Computed values

| formula | symmetry | system | functional | remark | computed band gap [eV] | observed |
|---|---|---|---|---|---|---|
| rhombohedral cadmium sulfide (CdS) | R3m | - | HSE12s | - | 2.27 | CdS (wurtzite, P63mc): band gap = 2.42 eV (at Γ) |
| trigonal AgMg6Pt2 | P-3m1 | (10-11) slab, film thickness 14.4 Å | hybrid DFT (HSE06) | - | 0.00 | - |
| LiNbO3-type magnesium metastannate | - | (11-20) slab, film thickness 10.5 Å | hybrid DFT (HSE06) | - | 2.79 | MgSnO3 (phase not stated): optical gap = 3.38 eV (film, direct allowed, spray-deposited from 1:1 Mg:Sn solution, annealed at 500 C, Tauc plot) |
| Ga4AlN3P2 | C2 | - | DFT (PBEsol) | - | 1.36 | - |
| monoclinic S4Se2Sn2Ta | C2/m | - | HSE06+D3(BJ) | - | 0.00 | - |
| monoclinic Se4V3 | C2/m | - | HSEsol | not the ground state | 0.00 | - |
| hexagonal Sc3Zr | P-6m2 | (11-20) slab, film thickness 4.9 Å | hybrid DFT (HSE06) | - | 0.00 | - |
| rhombohedral hafnium disulfide (HfS2) | R-3m | - | HSEsol | - | 1.75 | HfS2 (P-3m1): band gap = 1.96 eV (n-type) |